DFT results

[optB86b-vdW] Y3Pd2Al (P4/mmm): mean density of states in a window of roughly ±0.2 eV centred on EF = 0.634 states/eV per atom
[vdW-DF2] Hf6FeGa2 (P-62m), 8 GPa: mean density of states in a window of roughly ±0.2 eV centred on EF = 1.011 states/eV per atom
[HSE06] AgBaOH (P4/nmm): mean density of states in a window of roughly ±0.2 eV centred on EF = 0.040 states/eV per atom
[LDA] Y2FeC2 (C2/m), FM state: mean density of states in a window of roughly ±0.2 eV centred on EF = 0.652 states/eV per atom, spin polarization around the Fermi energy = 10.81 %, maximum local spin moment = 0.496 μB
[r²SCAN] Zr2Co2Li (Immm), under uniaxial strain of -3% in the [010] direction, other dimensions fixed (remark: doubtful: the average over energy may be far from the value at the Fermi level itself, and can even change the other way): mean density of states in a window of roughly ±0.2 eV centred on EF = 0.771 states/eV per atom
[GGA-PBEsol] CaFeSi2 (Cmcm), 2.5 GPa: mean density of states in a window of roughly ±0.2 eV centred on EF = 0.737 states/eV per atom, maximum local spin moment = 0.554 μB
[LDA] Mg7Zn (P-6m2), +1% uniaxial strain along [1-100] (remark: doubtful): mean density of states in a window of roughly ±0.2 eV centred on EF = 0.296 states/eV per atom
[LDA (VWN)] Zn3BeN2O (P4/mmm): mean density of states in a window of roughly ±0.2 eV centred on EF = 0.069 states/eV per atom
[GGA-PBEsol] ScCu3O6 (Cmmm), under uniaxial strain of -1.5% in the [010] direction, other dimensions fixed: mean density of states in a window of roughly ±0.2 eV centred on EF = 0.671 states/eV per atom, energy relative to the unstrained structure = 2.658 meV per atom, applied uniaxial stress (σ > 0 for tension) = -5.137 GPa
[GGA-PBEsol] CrVO4 (Cmmm) (remark: doubtful): mean density of states in a window of roughly ±0.2 eV centred on EF = 0.350 states/eV per atom, spin polarization around the Fermi energy = 92.28 %, maximum local spin moment = 2.247 μB; vs measured: CrVO4 (Cmcm): ordered moment 2.1 μB (for Cr, 4.2 K)
[mBEEF] Ru3Pt2NiAl2 (P4/mmm): mean density of states in a window of roughly ±0.2 eV centred on EF = 0.925 states/eV per atom
[PBEsol+SOC] Mn2FeNi3 (P4/mmm): mean density of states in a window of roughly ±0.2 eV centred on EF = 1.202 states/eV per atom, maximum local spin moment = 2.439 μB, largest absolute orbital contribution to an atom's magnetic moment = 0.053 μB
[GGA-PBEsol] CrMn3Ni2 (Amm2), +2.4% biaxial strain parallel to (001): mean density of states in a window of roughly ±0.2 eV centred on EF = 1.426 states/eV per atom, average of the two in-plane principal stresses (tension taken as positive) = 9.992 GPa
[optB86b-vdW] In3Se4 (R-3m), at 4 GPa: mean density of states in a window of roughly ±0.2 eV centred on EF = 0.164 states/eV per atom
[r²SCAN] SrCaInN (Cmcm): mean density of states in a window of roughly ±0.2 eV centred on EF = 0.284 states/eV per atom
[HSE06] BaSr2Hg4 (Immm): mean density of states in a window of roughly ±0.2 eV centred on EF = 0.694 states/eV per atom
[GGA-PBEsol] Cu4AuSn (C2): mean density of states in a window of roughly ±0.2 eV centred on EF = 0.263 states/eV per atom
[WC] AuAg6 (R-3m), 5 GPa: mean density of states in a window of roughly ±0.2 eV centred on EF = 0.275 states/eV per atom
[WC] NaPbMnH6 (F-43m): mean density of states in a window of roughly ±0.2 eV centred on EF = 0.357 states/eV per atom, spin polarization around the Fermi energy = -100 %, Hill-averaged shear modulus GH = 18.72 GPa, VRH Young's modulus = 48.23 GPa, single-crystal elastic constant C11 = 65.08 GPa, single-crystal elastic constant C12 = 24.37 GPa
[GGA-PBEsol] TaNbRu2Cu4 (Pmm2), +2% uniaxial strain along [001]: mean density of states in a window of roughly ±0.2 eV centred on EF = 0.687 states/eV per atom, energy relative to the unstrained structure = 2.045 meV per atom, applied uniaxial stress (σ > 0 for tension) = 2.478 GPa
[LDA] Zr2Sn (P4/nmm): mean density of states in a window of roughly ±0.2 eV centred on EF = 0.792 states/eV per atom
[SCAN+rVV10] VRe2 (Fd-3m): mean density of states in a window of roughly ±0.2 eV centred on EF = 0.731 states/eV per atom, spin polarization around the Fermi energy = -16.30 %, maximum local spin moment = 1.553 μB
[HISS] Dy2CuGa (P4/mmm), -2.25% uniaxial strain along [001] (remark: not the ground state): mean density of states in a window of roughly ±0.2 eV centred on EF = 0.460 states/eV per atom, spin polarization around the Fermi energy = 5.49 %, maximum local spin moment = 5.074 μB
[AM05] Ru4Pd4Ni (I4/mmm): mean density of states in a window of roughly ±0.2 eV centred on EF = 1.489 states/eV per atom
[r²SCAN] Ti3VN4 (Cmmm), -2.25% (001) biaxial strain, out-of-plane dimension fixed: mean density of states in a window of roughly ±0.2 eV centred on EF = 0.442 states/eV per atom, energy relative to the unstrained structure = 23.43 meV per atom, average of the two in-plane principal stresses (tension taken as positive) = -18.50 GPa
[GGA-PBEsol] Pt8Li (I4/mmm): mean density of states in a window of roughly ±0.2 eV centred on EF = 1.002 states/eV per atom, Hill-averaged shear modulus GH = 100.7 GPa, VRH Young's modulus = 266.9 GPa, single-crystal elastic constant C11 = 405.6 GPa, single-crystal elastic constant C12 = 152.7 GPa, single-crystal elastic constant C13 = 206.4 GPa
[BEEF-vdW] Zr4C2PSe (P-6m2): mean density of states in a window of roughly ±0.2 eV centred on EF = 0.384 states/eV per atom
[vdW-DF-cx] MgZrPdZn (F-43m): mean density of states in a window of roughly ±0.2 eV centred on EF = 0.498 states/eV per atom, Fermi velocity averaged over the Fermi surface = 3.887 10⁵ m/s
[vdW-DF3-opt2] TiPt2Al (P4/mmm), -3% biaxial strain parallel to (001): mean density of states in a window of roughly ±0.2 eV centred on EF = 0.535 states/eV per atom, Fermi velocity averaged over the Fermi surface = 4.435 10⁵ m/s, average of the two in-plane principal stresses (tension taken as positive) = -7.152 GPa
[r²SCAN] NbV2P (Cmcm): mean density of states in a window of roughly ±0.2 eV centred on EF = 0.547 states/eV per atom
[MGGAC] Hf3TaSn2 (P-3m1), lattice fixed to that of Ti3TaSn2: mean density of states in a window of roughly ±0.2 eV centred on EF = 0.451 states/eV per atom
[GGA-PBEsol] Ti2Co3Ni2Al3 (P4mm): mean density of states in a window of roughly ±0.2 eV centred on EF = 0.797 states/eV per atom, spin polarization around the Fermi energy = 4.22 %